Calculated properties

HSE06 on r2SCAN geometries gives an O atom (bonded to 1 In, 1 Ga and 1 Zn; 3.70 Å from the defect) at interstitial H (charge +1; as a hydroxyl; nearest metals Zn at 2.3 Å, Zn at 2.4 Å, In at 2.6 Å, Zn at 2.7 Å and Ga at 2.9 Å) in a-InGaZnO₄ (low density, 4.75 g/cc) (remark: such values missed their lab check; a learned potential made the glass) a quadrupole coupling C_Q of ¹⁷O of -2.09 MHz.